[rev-vdW-DF2] SiCl₃F on MnP-type RhSi(011), Si-terminated, in the b < a < c axis setting: internal F-Si bond length of the adsorbate = 1.59 Å, internal Si-Cl bond length of the adsorbate = 2.03 Å
[rev-vdW-DF2] SiF₃I surface species on a NiSi₂(111) slab with silicon termination: internal F-Si bond length of the adsorbate = 1.58 Å, internal Si-I bond length of the adsorbate = 2.41 Å
[rev-vdW-DF2] SiClF₃ adsorbed on C54-TiSi₂(111) with Si termination: internal F-Si bond length of the adsorbate = 1.58 Å, internal Si-Cl bond length of the adsorbate = 2.01 Å
[rev-vdW-DF2] SiF₄ adsorption on Ru/Si-terminated CsCl-type RuSi(110): internal F-Si bond length of the adsorbate = 1.57 Å
[rev-vdW-DF2] SiClF₃ surface species on a CoSi₂(111) slab with silicon termination: internal F-Si bond length of the adsorbate = 1.58 Å, internal Si-Cl bond length of the adsorbate = 2.01 Å
[rev-vdW-DF2] surface-bound SiCl₃F on silicon-terminated tetragonal MoSi₂(112): internal F-Si bond length of the adsorbate = 1.59 Å, max. Si-Cl bond length (adsorbate) = 2.04 Å
[rev-vdW-DF2] SiF₄ adsorbed at the (011) face of PtSi with Si termination (axis convention b < a < c): internal F-Si bond length of the adsorbate = 1.57 Å
[rev-vdW-DF2] SiCl₃F surface species on a TaSi₂(101̄2) slab with silicon termination: internal F-Si bond length of the adsorbate = 1.59 Å, internal Si-Cl bond length of the adsorbate = 2.03 Å
[rev-vdW-DF2] surface-bound SiF₄ on silicon-terminated tetragonal WSi₂(112): internal F-Si bond length of the adsorbate = 1.57 Å